orthorhombic Co2GaScY (Imm2, orthorhombic) by r²SCAN -> zz component of the Y electric-field-gradient tensor in its principal axis system -5.41 ×10²¹ V/m², EFG asymmetry parameter η at the Y site 0.92, zz component of the Sc electric-field-gradient tensor in its principal axis system -2.84 ×10²¹ V/m², EFG asymmetry parameter η at the Sc site 0.78, modulus of the scandium nuclear quadrupole coupling e²Qq/h 15.1 MHz, highest Sc NQR frequency 3.02 MHz
tetragonal AlSc5Zn4 (P4/mmm, tetragonal) by r²SCAN -> 400–700 nm absorption cross section per volume of a sphere in water in the small-particle limit 17 μm²/μm³, 700–1350 nm absorption cross section per volume of a sphere in water in the small-particle limit 4.8 μm²/μm³
monoclinic Na5PaS5 (C2/m, monoclinic) by r²SCAN -> effective hole mass along a direction tilted 5° from the c axis 1.9 m_e, m_h at 5° to the (100) plane normal 4.4 m_e, m*_h,b 4.5 m_e
C6H6ClNO2S (Cc) by r2SCAN+rVV10 -> energy above the convex hull 291 meV per atom, cohesive energy (E_coh) 4.69 eV per atom, volumetric mass density 1.70 g cm⁻³
monoclinic P6ScY5 (C2/m, monoclinic) by r²SCAN -> optical reflectivity R at 450 nm 36 %, optical reflectivity R at 550 nm 36 %, optical reflectivity R at 633 nm 37 %, optical reflectivity R at 650 nm 38 %
cubic Cl6LiRb2U (Fm-3m, cubic) by r2SCAN+U -> abs(m_spin) on U (SOC) 2.59 Bohr magnetons, total spin moment (SOC included) 2.90 μB per formula unit
Sc8CAs3Se3 (R-3m) by r²SCAN -> ΔH_f -1.5 eV per atom
monoclinic C7H6N2O3 (P21/c, monoclinic) by r2SCAN+rVV10 -> calculated E_gap 2.1 eV
LiLuMnO3 (Cmcm) by r2SCAN+U -> modulus of the lutetium nuclear quadrupole coupling e²Qq/h 3591 MHz, highest Lu NQR frequency 700 MHz, zz component of the Mn electric-field-gradient tensor in its principal axis system -5.92 ×10²¹ V/m², EFG asymmetry parameter η at the Mn site 0.18, modulus of the manganese nuclear quadrupole coupling e²Qq/h 47.2 MHz, highest Mn NQR frequency 14.1 MHz
monoclinic InMg3Zn (C2/m, monoclinic) by r²SCAN -> stiffness matrix element C44 21.6 GPa, stiffness matrix element C55 16.5 GPa, stiffness matrix element C66 15.5 GPa, stiffness matrix element C15 2.3 GPa, stiffness matrix element C25 5.7 GPa, stiffness matrix element C35 -5.8 GPa
orthorhombic La2RuSn4 (Amm2, orthorhombic) by r²SCAN -> real part of the dielectric constant at a wavelength of 633 nm 3.0, Im(ε) at 633 nm 19
rhombohedral In2MnS2Se2 (R3m, rhombohedral) by r2SCAN+rVV10 -> Mn–S nearest-neighbor distance 2.36 Å, In–S nearest-neighbor distance 2.50 Å, In–Se nearest-neighbor distance 2.57 Å, Mn–Se nearest-neighbor distance 2.69 Å
rhombohedral F4La2Te (R-3m, rhombohedral) by r²SCAN -> electron DOS effective mass 9.4 m_e, effective density of states in the conduction band at 300 K 7.3e+20 per cm³, energy separation between the two lowest conduction bands 0.10 eV, hole effective mass 0.97 m_e, valence band DOS mass 3.3 m_e, effective density of states for holes at T = 300 K 1.5e+20 per cm³
rhombohedral Br12IrTb7 (R-3, rhombohedral) by r2SCAN+rVV10 -> Tb–Ir nearest-neighbor distance 2.66 Å, Tb–Br nearest-neighbor distance 2.82 Å
orthorhombic CrLiMgO4 (Cmcm, orthorhombic) by r2SCAN+U shifted to the HSE06 gap -> refractive index along the a axis at 589 nm 1.91, refractive index n along [010] at λ = 589 nm 2.06, index of refraction for c-polarized light (589 nm) 2.08
Sr2Ni2GeN (Immm) by r²SCAN -> ρλ figure of merit along the worst transport axis 94.6 ×10⁻¹⁶ Ω m², transport spin polarisation 21 %
rhombohedral Ca2RhZn3 (R-3m, rhombohedral) by r²SCAN (remark: metallic, and in good metals electrons carry most of the heat) -> electronic thermal conductivity LσT at 300 K (Wiedemann–Franz) 28 W/(m K), ratio of bulk to shear moduli (K/G) 2.23, speed of sound (longitudinal) 4.57 km s⁻¹, transverse elastic wave velocity v_t 2.42 km s⁻¹, Debye-averaged speed of sound 2.70 km s⁻¹, Debye temperature 304 K, glass limit of κ_lat 0.75 W/(m K)
Ag2MgSnSe4 (I-4) by r2SCAN+rVV10 -> CBM effective mass 0.13 m_e
orthorhombic AlAuNd (Pnma, orthorhombic) by r²SCAN -> Fermi-level DOS projected onto Nd 5d orbitals (per eV per Nd atom) 1.02, Fermi-level DOS projected onto Au 5d orbitals (per eV per Au atom) 0.12, Fermi-level DOS projected onto Al 3p orbitals (per eV per Al atom) 0.68
orthorhombic Al2Cu2La3 (Immm, orthorhombic) by r²SCAN -> per-atom electron population of the occupied Al(3p) states 2.2, Al 3p-band center vs. E_F (occupied states) -1.54 eV
orthorhombic AgBa2F6 (Cmce, orthorhombic) by r²SCAN -> Bader volume averaged over Ag sites 14.9 Å3, Bader volume averaged over Ba sites 23.9 Å3, Bader volume averaged over F sites 14.1 Å3
rhombohedral I2Pb2Po (R-3m, rhombohedral) by r2SCAN+rVV10 shifted to the HSE06 gap -> ordinary index n_o at 589 nm (E ⊥ c) 4.24, index of refraction for c-polarized light (589 nm) 3.88
orthorhombic Ag5La6Ru (Cmmm, orthorhombic) by r²SCAN -> volume per atom 27 Å^3/atom
orthorhombic GePdPt14 (Cmmm, orthorhombic) by r²SCAN -> L* (CIELAB colour) 88, a* coordinate in CIELAB color space 1, CIE b* 5, C* 5